First-principles data

With r2SCAN, we obtain for Li_Zn in C1 Zn2 [Pnnm] (1 out of 16) (remark: doubtful: it includes the strain energy of another functional's geometry) a substitution energy of -0.62 eV.